Simulation summary

Calculations on Ta_Hf-La_Zr in ordered Hf0.5Zr0.5O2 (space group Pc) (polar orthorhombic phase, Hf and Zr in alternate (001) planes, charge -1, spin 1/2, about C1 symmetry, nucleus: Ta with 7 O at 1.93 to 2.30 Å, part of the defect and with the most spin) with HSE06 hybrid DFT (remark: transition-metal guests' couplings missed their lab check; much of the isotropic part may be the PAW potential's error; the PAW potential made test molecules' isotropic parts too large; the orbital term is left out, and may be large; the isotropic part lacks core polarization; in a test radical the isotropic part was over 25% off the all-electron value) yield an isotropic hyperfine coupling constant of ¹⁸¹Ta of -471 MHz.
Calculations on Ta_Hf-Ca_Hf in m-hafnia (charge -2, spin 1/2, about C1 symmetry, nucleus: Ta with 7 O at 1.96 to 2.26 Å, part of the defect and with the most spin) with HSE06 hybrid DFT (remark: transition-metal guests' couplings missed their lab check; much of the isotropic part may be the PAW potential's error; the PAW potential made test molecules' isotropic parts too large; the orbital term is left out, and may be large; the isotropic part lacks core polarization; in a test radical the isotropic part was over 25% off the all-electron value) yield an isotropic hyperfine coupling constant of ¹⁸¹Ta of -456 MHz.